Calculated properties

LaLuV2O8 in I-4m2, +1% biaxial strain in the (001) plane
functional: r2SCAN+rVV10
energy relative to the unstrained cell: 2.011 meV/atom
mean in-plane stress, positive in tension: 2.272 GPa

Ba2InO3F in P4/nmm, +2% biaxial strain in the (001) plane
functional: PET-OMAD-S (machine-learned potential)
energy relative to the unstrained cell: 5.857 meV/atom
mean in-plane stress, positive in tension: 2.647 GPa

ZrGeO4 in Cmmm, +1.6% biaxial strain in the (010) plane, other dimensions held
functional: SevenNet-0 (machine-learned potential)
energy relative to the unstrained cell: 9.833 meV/atom
mean in-plane stress, positive in tension: 8.248 GPa

Sn3Si5GeC3 in Cm, +3% biaxial strain in the (001) plane
functional: r2SCAN+D3(BJ)-ATM
energy relative to the unstrained cell: 24.27 meV/atom
mean in-plane stress, positive in tension: 6.766 GPa

Mg5ZnS2Te4 in P3m1, +1.2% biaxial strain in the (0001) plane
functional: AM05
energy relative to the unstrained cell: 1.941 meV/atom
mean in-plane stress, positive in tension: 0.884 GPa

Cu2CdTiS4 in I-42m, -1% uniaxial strain along [100]
functional: PET-OMat-S (machine-learned potential)
energy relative to the unstrained cell: 0.208 meV/atom
uniaxial stress, positive in tension: -0.335 GPa

Ag2HgGeS4 in I-42m, -3% biaxial strain in the (001) plane, other dimensions held
functional: r²SCAN
energy relative to the unstrained cell: 17.99 meV/atom
mean in-plane stress, positive in tension: -4.448 GPa

CdGaAlSSe3 in P1, +2% biaxial strain in the (001) plane, other dimensions held
functional: SevenNet-0 (machine-learned potential)
energy relative to the unstrained cell: 3.999 meV/atom
mean in-plane stress, positive in tension: 1.189 GPa

cristobalite-type AlPO4 in I-4, +2.25% uniaxial strain along [100]
functional: r²SCAN
energy relative to the unstrained cell: 0.654 meV/atom
uniaxial stress, positive in tension: 1.151 GPa

Sn2GeSSe5 in P3m1, +3.6% shear strain between [11-20] and [1-100]
functional: LDA
energy relative to the unstrained cell: 3.506 meV/atom
shear stress: 1.363 GPa

ordered Ga0.5Al0.5N in R-3m, +2.4% uniaxial strain along [11-20], other dimensions held
functional: PBEsol
energy relative to the unstrained cell: 8.101 meV/atom
uniaxial stress, positive in tension: 12.04 GPa

CuAu-ordered CuInS2, +1% biaxial strain in the (001) plane
functional: WC
energy relative to the unstrained cell: 0.767 meV/atom
mean in-plane stress, positive in tension: 0.757 GPa